Simulation summary

(11-20)-oriented titanium nitride surface (P-6m2), 10.1 Å film; PBE; density of states N(E) averaged over approximately EF ± 0.2 eV 0.653 states/eV per atom
indium monotelluride, sheet; r²SCAN; average in-plane Young's modulus of the sheet 45.12 N/m
PtTiSe2Te2 (Pm), sheet, 2 layers; r2SCAN+D3(BJ); cleavage energy Ecl 0.45 J/m^2
NiAl2 (P-3m1); RPBE; density of states N(E) averaged over approximately EF ± 0.4 eV 0.433 states/eV per atom